Calculated properties

formula; symmetry; case; method; remark; result; observed
ordered Cd0.5Zn0.5S0.25Te0.75; No. 6; indium-for-zinc substitution (InZn) (next to 4 Te), 1 in 8; hybrid DFT (HSE06); doubtful: it includes the strain energy of another functional's geometry; ΔE_sub 1.47 eV; -
HfPt4S2Se8; No. 8; two-dimensional (2D) nanosheet, 1 layer; rVV10; -; formation enthalpy -0.43 eV atom⁻¹; -
cobalt phosphosulfide(110) surface; No. 31; 13.3 Å film; r2SCAN+rVV10; -; surface energy per unit area 1.35 J m⁻²; -
Ag4Te11SI4; No. 1; middle pair; PET-OMat-S (machine-learned potential); -; energy change ΔE on forming the pair from isolated defects -0.029 eV; -
CsClF6(11-20) surface; No. 148; 3.9 Å film; HSEsol; -; IP 8.69 eV; -
Fe2Pt2Ni5; No. 12; -; DFT (PBEsol); -; "cell length a 13.11 Å; unit-cell parameter b 2.598 Å; cell parameter along the c axis 6.819 Å; mass density 12.41 g/cm3; nearest-neighbor distance averaged over all atoms 2.459 Å; conventional unit cell angle β 113.6 deg"; -
ruthenium diboride; -; (110)-oriented film, about 7 Å thick, with Al for the outermost B; vdW-DF-C09; -; theoretical bandgap 0.00 eV; -
zinc silicate; No. 122; tellurium-for-zinc substitution (TeZn), 1 in 8; DD-RSH-CAM; -; theoretical gap between the highest occupied and lowest unoccupied levels 4.127 eV; -
MgCo2O3; No. 71; -; DFT (r2SCAN); not the ground state; "highest spin moment of any atom 2.647 μ_B; electronic DOS in a window of about ±0.4 eV centered on the Fermi energy 0.654 states/eV per atom"; -
Hf2Zr2VSe10; No. 12; -; DFT (r2SCAN); -; net spin moment 0.08 μB per atom; -
AuAlS2; C2/c; (001) surface, 14.6 Å film; DFT (PBEsol); -; surface energy per unit area 0.39 J m⁻²; -
BaZn2Bi2; P-3m1; (10-11) surface, 3.6 Å film; optPBE-vdW; -; EA 3.91 eV; -
Pb2SeTe; Pmn21; (010) surface, 12.6 Å film; DFT (LDA); doubtful: the cell's symmetry or starting geometry may have kept it from a lower structure; IP 4.71 eV; -
strontium hafnate; No. 63; gadolinium-for-strontium substitution (GdSr) (4-fold site), 1 in 8; DSH; -; theoretical gap between the highest occupied and lowest unoccupied levels 0.000 eV; -
Ac2CoSnO6; No. 12; neutral actinium-site vacancy (VAc), 30-atom cell; DFT (r2SCAN); not the ground state; "average outward displacement of the defect's nearest neighbors 0.347 Å; largest displacement of a host atom 0.410 Å"; -
Mg2RhBiO6; No. 146; neutral bismuth self-interstitial (Bi_i), 40-atom cell, from the pure elements; SevenNet-0+D3(BJ) (machine-learned potential); -; energy of formation -0.68 eV; -
Ba2Sr2Pd2Au; No. 160; -; PET-OMAD-S (machine-learned potential); -; average volume per atom 30.9 Å³/atom; -
Fe5Pt6Ni; No. 65; -; DFT (r2SCAN); -; "cell length a 3.878 Å; unit-cell parameter b 11.63 Å; cell parameter along the c axis 7.359 Å"; -
NaMg2AlS4; No. 121; -; DFT (PBEsol); -; average volume per atom 22.4 Å³/atom; -
SnTe3; No. 123; bismuth-for-tin substitution (BiSn), 1 in 8; r2SCAN+SOC; -; electronic DOS in a window of about ±0.4 eV centered on the Fermi energy 0.442 states/eV per atom; -
TaRh; P2/m; (001) surface, 18.1 Å film; hybrid DFT (HSE06); -; theoretical bandgap 0.00 eV; bulk TaRh (phase not stated): band gap = 0 eV (a metal, no gap)
H8CdCuO4Cl4; No. 2; fluorine-for-chlorine substitution (FCl) (2-fold site), 1 in 12; DD-RSH-CAM; -; "theoretical gap between the highest occupied and lowest unoccupied levels 6.533 eV; net spin magnetisation per cell 3 μ_B; highest spin moment of any atom 0.896 μ_B"; -
ordered Mg0.25Cd0.25Zn0.5S; No. 121; oxygen-for-sulfur substitution (OS), 1 in 20; hybrid DFT (HSE06); -; "theoretical widest gap in the density of states around EF 2.923 eV; theoretical gap between the highest occupied and lowest unoccupied levels 2.923 eV"; -
CoPdPt7; No. 42; -; PET-OMat-S (machine-learned potential); -; elastic-constant Debye temperature TD 253.1 K; -
CaPd4Ga6; No. 187; gold-for-palladium substitution (AuPd) (9-fold site), 1 in 12; rev-vdW-DF2; -; electronic DOS in a window of about ±0.4 eV centered on the Fermi energy 0.350 states/eV per atom; -
ScPt2Si2; P4/nmm; (100) surface, 7.7 Å film; DFT (r2SCAN); -; work function Φ 4.54 eV; -
ScMnGe(10-10) surface; No. 189; 16.9 Å film; SevenNet-l3i5 (machine-learned potential); -; surface energy per unit area 1.51 J m⁻²; -
Ti6NO2; No. 162; neutral oxygen self-interstitial (O_i), 27-atom cell; BLYP; -; electronic DOS in a window of about ±0.4 eV centered on the Fermi energy 0.644 states/eV per atom; -
Ca2Pd9Sb4; No. 164; neutral calcium-site vacancy (VCa), 45-atom cell; r2SCAN+SOC; -; electronic DOS in a window of about ±0.4 eV centered on the Fermi energy 0.461 states/eV per atom; -
VHf2TaC4; No. 166; zirconium-for-hafnium substitution (Zr_Hf), 1 in 8; MS-PBEl; doubtful: it includes the strain energy of another functional's geometry; ΔE_sub 0.18 eV; -
AuSn(001) surface; No. 62; 5.6 Å film; DFT (r2SCAN); -; surface energy per unit area 0.50 J m⁻²; -
B2 PdCu; -; germanium-for-copper substitution (GeCu), 1 in 16; DFT (LDA); -; electronic DOS in a window of about ±0.4 eV centered on the Fermi energy 0.667 states/eV per atom; -